Computed values

Compound, Case, Method, Remark, Result
"dried amorphous SiO2, with strained, exposed Si and 1.4 free OH per nm²", "C atom (bonded to 2 H, C and Si) of intact adsorbed (3-aminopropyl)triethoxysilane, coverage 0.69 per nm²", r2SCAN ΔSCF on r2SCAN+rVV10 geometries, "its lab check passed, but had no case like this; one small patch, and a learned potential made the glass; the surface is metastable, as it has a lower form", "C 1s BE (vs. E_vac of the adsorbate-free surface, one-point calibration to experiment) 290.19 eV"
zircon (ZrSiO4), Rh_Si center, DD-RSH-CAM, less sure for a partly filled d or f shell; an unsure finite-size correction; a charge may not be stable; the carriers may be the host's own, (4-/5-) thermodynamic transition level above the valence band edge 7.29 eV; (4-/5-) thermodynamic transition level below the conduction band edge 0.70 eV
unmodified silver (111), "ordered monolayer of the carboxylic acid C7H6O2 (R-COOH → RCOO* + ½ H2, R = phenyl), 3.97 molecules/nm², 2 per cell", rev-vdW-DF2, this kind of calculation missed its lab check; such changes were mostly too negative, ΔΦ -0.57 eV
CH3C(O)CHCCH2/RuAl(110) with mixed Al/Ru termination, -, rev-vdW-DF2, -, change in zero-point vibrational energy (ZPVE) upon adsorption 0.03 eV; net charge of the adsorbed species by Bader analysis -1.21 e; ΔΦ upon adsorption (1 adsorbate per 1.01 nm²) -0.74 eV; highest adsorbate normal-mode frequency (harmonic approximation) 3044 cm-1
otherwise hydrogen-terminated Si(110) surface, "band of the antisymmetric deformation of SiH3 bonded to Si (mixed with the antisymmetric deformation of SiH3 bonded to Ge; 2 modes per cell) at the reacting site after the step Si2H6(g) → SiH3* + SiH3* (at two bonded surface atoms (bare Si and bare Ge)), slab model with a cell area of 1.3 nm²", PBEsol, not checked against measurements; the product may have lower forms, IR band intensity per simulation cell (electric field along the surface normal) 0.3 km/mol
first transition state in the aqueous cleavage of the Si-C bond of Si(CH3)(OH)2-CH3 (a cluster model of a low-k organosilicate) by F⁻, "3 further explicit waters, etchant at 1 mol/L, associative path; at this point: Si-F forms", ωB97M-V/SMD//B3LYP-D4, -, Wiberg bond index of the Si–C bond to the leaving group 0.81; charge of the central Si in Knizia's intrinsic atomic orbital scheme 1.69 e; leaving-carbon IAO charge -0.91 e; WBI of the forming Si–F bond 0.19
"O-doped 4H-SiC (P6₃mc, 1.56% of Si sites substituted, 7.6×10²⁰ cm⁻³)", "neutral dopants in a periodic cell, on a hexagonal site adjacent to 4 C, pure-host r2SCAN lattice, site symmetry m, spin-orbit coupling excluded", TASK on r2SCAN geometries, "not checked against measurements; another form is close in energy, and other methods may prefer it", calculated mean energy of the lowest minority-spin impurity band in the gap above the valence band edge 1.77 eV; calculated onset of the lowest minority-spin impurity band in the gap relative to E_VBM 1.58 eV; calculated upper edge of the lowest impurity band for minority spin in the forbidden gap relative to the valence-band top 1.91 eV; degree of occupation of the lowest minority-spin impurity band in the forbidden gap 0.0 %; O weight of the lowest minority-spin impurity band in the band gap 9 %; contribution from atoms neighbouring the O impurity to the lowest-lying minority-spin defect band in the gap 46 %
a-Ga-Zn-O (cation ratio Ga:Zn = 1:2), "O atom (bonded to 1 Ga and 2 Zn; 3.29 Å from the defect) at an O vacancy with one H 3.9 Å away (charge -1; as H on metal; the missing O was bonded to 4 Zn; the metals nearest to the vacant site are Zn at 1.6 Å, Zn at 1.8 Å, Zn at 1.9 Å, Zn at 2.1 Å and Zn at 2.9 Å)", r2SCAN, "such values missed their lab check; a learned potential made the glass; it may ionize in a larger cell; metals trap two of the electrons, and in HSE06 such forms are almost never as stable as charge +1", nuclear quadrupole coupling constant C_Q of ¹⁷O -5.78 MHz; quadrupole asymmetry parameter η 0.86
M-phase (P21/c) Hf0.5Zr0.5O2 (-111) film with 6 layers of metal ions and vacuum on both sides, "planes alternating Hf and Zr, unpassivated, 2 Sc substituting Hf plus 1 O vacancy per 44 Å² surface cell, dopants mid-film", r2SCAN+rVV10, not checked against measurements; the k-mesh can miss a band edge, IP (surface with the higher vacuum level) 6.89 eV; lower of the two faces' vacuum levels minus the valence band edge energy 6.74 eV; electron affinity χ on the side with the higher vacuum level 3.29 eV; electron affinity of the surface with the lower vacuum level 3.14 eV; calculated electronic band gap (counting any surface states) 3.6 eV
β-silicon carbide, "Pt_Si center, overall spin moment 2 μB when the defect charge is 0, 3 μB when it is -1", HISS, the spin is unsure, generalised configuration coordinate offset ΔQ between the 0 and -1 charge states 0.77 amu^½ Å; maximum atomic displacement between charge states 0 and -1 0.06 Å
ZB gallium arsenide, "Mg_Ga–Li_i pair, defect charge of 0", r2SCAN, such values missed their lab check; one k-point can split like atoms by about 0.3 eV, "mean initial-state As 3d binding energy shift of 2 atoms at 2.1 Å from the defect centre, relative to the pristine crystal -0.33 eV; mean initial-state As 3d binding energy shift of 2 atoms at 3.5 Å from the defect centre, relative to the pristine crystal -0.56 eV; mean initial-state As 3d binding energy shift of 2 atoms at 3.6 Å from the defect centre, relative to the pristine crystal 0.15 eV"
Ir(111) (clean), "band of the C-O stretch of CO bonded to Co and Ir (one mode per cell) at the reacting site after the step CoCp(CO)2 → Co(C5H5)(CO)* + CO*, slab model with a cell area of 1.0 nm²", rev-vdW-DF2, not checked against measurements; the product may have lower forms, IR band intensity per simulation cell (electric field along the surface normal) 62 km/mol
clean (10-10)-oriented AlN surface, "surface Al atom (bonded to H and 3 N; 0.1 Å above the adsorbate-free surface's top heavy atom; one of 2 alike) beside reacted trisilylamine (split into H7NSi3 (on N) and 2 × H (on Al)), surface coverage 1.08 nm⁻²", HSE06 ΔSCF on r2SCAN+rVV10 geometries, "its lab check passed, but had no case like this; other products may be lower", Al 2p3/2 CLS relative to the substrate component 0.39 eV
AlCl3I* → AlCl3* + I* step on the (101) face of Al/Cu-terminated θ-CuAl2, -, harmonic transition-state theory on rev-vdW-DF2, this method missed its lab check on barriers, "log10 k_fwd (s⁻¹) at 200 °C 12.3; log10 k_fwd (s⁻¹) at 300 °C 12.3; log10 k_fwd (s⁻¹) at 400 °C 12.3; log10 of the site-normalized backward rate constant in s⁻¹ at unit coverages, 300 °C 6.2"
fluorinated (111) facet of bixbyite In2O3 carrying 3.4 F per square nanometre, "reaction In(N2H4)* + N2H4(g) → In(N2H4)2* at a top In atom (originally bonded to 3 O and 3 F), in-plane supercell area: 1.78 nm2", rev-vdW-DF2//r2SCAN+rVV10, not checked against measurements; a state may be metastable, ΔE_uptake of the ligand 0.44 eV
bare β-Ga2O3(010), "surface Ga atom (bonded to 3 O, and to N of the adsorbate; 0.1 Å above the adsorbate-free surface's top heavy atom) beside reacted SiH(NMe2)3 (split into C4H12N2Si (on Ga and O), H (on Ga) and C2H6N (on Ga)), coverage 0.73 per nm²", r2SCAN on r2SCAN+rVV10 geometries, "the surface is metastable, as it has a lower form; other products may be lower", initial-state Bader charge of Ga (no core hole) 1.84 e; q_Bader(Ga) with the core hole (hole charge included) 2.21 e